Calculated properties

AlN (P63mc) with Te on 2.78% of the N sites (1.3×10²¹ cm⁻³) (periodic array of neutral dopants, at the undoped r2SCAN lattice, site symmetry m, no spin-orbit coupling) was studied in HSE06 on r2SCAN geometries (remark: not checked against measurements; the valence band edge is ill-defined), where its calculated ⟨E⟩ of the 3rd-lowest majority-spin impurity band in the gap w.r.t. the valence band top equals 3.98 eV, its calculated bottom of the third-lowest majority-spin impurity band in the gap (above the valence band edge) equals 3.82 eV, its calculated top of the third-lowest majority-spin impurity band in the gap (above the valence band edge) equals 4.03 eV, its filling fraction of the third-lowest majority-spin impurity band inside the gap equals 100 %, its share on Te of the third-lowest majority-spin impurity band in the gap equals 1.0 % and its share on Te's neighbors of the third-lowest majority-spin impurity band in the gap equals 24 %.
Within HSE06 on r2SCAN geometries, Zn2SnO4 (P4122) with 6.25% of the Zn sites occupied by Ta (1.5×10²¹ cm⁻³) (periodic supercell, dopant charge state q = 0, site next to 6 O, undoped r2SCAN cell parameters, site point group 1, SOC not included) (remark: not checked against measurements) is found to have a calculated ⟨E⟩ of the 3rd-lowest majority-spin impurity band in the gap w.r.t. the valence band top of 3.66 eV, a calculated bottom of the third-lowest majority-spin impurity band in the gap (above the valence band edge) of 3.64 eV, a calculated top of the third-lowest majority-spin impurity band in the gap (above the valence band edge) of 3.67 eV, a filling fraction of the third-lowest majority-spin impurity band inside the gap of 100 %, a share on Ta of the third-lowest majority-spin impurity band in the gap of 74 % and a share on Ta's neighbors of the third-lowest majority-spin impurity band in the gap of 14 %.